Crystal & Space group & Method & Difference between the lowest direct and fundamental band gaps (E$_{dir}$ − E$_{g}$) in DD-r2SCANH [eV] \\
\hline
SrAlO(BO$_{3}$) & No. 56 & DD-r2SCANH with spin-orbit coupling & 0.02 \\
Li3VS4 & P-43m & DD-r2SCANH & 0.30 \\
calcite calcium carbonate & - & DD-r2SCANH & 0.33 \\
ScSiS3 & R-3 & DD-r2SCANH & 0.09 \\